Simulation summary

Q: What does optB88-vdW//r2SCAN+rVV10 give for MoF6 adsorbed on a full inhibitor layer of trimethoxy(propyl)silane (bound by Si(nPr)(OMe)3 + H* → SiC5H13O2* + CH4O; 2.8 per nm²), less one molecule per cell, on OH-terminated amorphous SiO₂ (4.1 OH nm⁻²) (simulation cell cross-section 1.45 nm²) (remark: not checked against measurements; one patch of a glass that a learned potential made; the slab has a lower form)?
A: The molecular adsorption energy (negative if bound) is -0.69 eV.

Task: estimate the rev-vdW-DF2//r2SCAN+rVV10 result for TaCl5 adsorbed on bare ruthenium(0001) (simulation cell cross-section 1.01 nm²) (remark: this method missed its lab check on desorption).
Answer: molecular adsorption energy (negative if bound) -3.48 eV

Q: What does r2SCAN+rVV10 give for MoO2Cl2 adsorbed on a full inhibitor layer of dichlorodimethylsilane (bound by SiMe2Cl2 + H* → SiC2H6Cl* + HCl; 3.6 per nm²) on OH-terminated amorphous Al₂O₃ (7.2 OH nm⁻²) (simulation cell cross-section 1.11 nm²) (remark: not checked against measurements; one patch of a glass that a learned potential made; the slab has a lower form)?
A: The molecular adsorption energy (negative if bound) is -0.44 eV.

Q: What does optB88-vdW//r2SCAN+rVV10 give for tetrakis(tert-butoxo)hafnium adsorbed on a full inhibitor layer of ethanol (bound by EtOH → C2H5O* + ½ H2; 4.7 per nm²) on bare copper(111) (simulation cell cross-section 1.48 nm²) (remark: not checked against measurements; the inhibitors move aside, over an unknown barrier)?
A: The molecular adsorption energy (negative if bound) is -1.24 eV.